DFT results

Gd3LuTi4O14 in R-3m, no. 166
functional: r2SCAN
density: 6.78 g/cm³
energy above competing phases: 5 meV/atom
cohesive energy: 7.00 eV/atom

KMg16Zn15Te31Br in Cm, no. 8
functional: HSEsol
density: 4.55 g/cm³
energy above competing phases: 44 meV/atom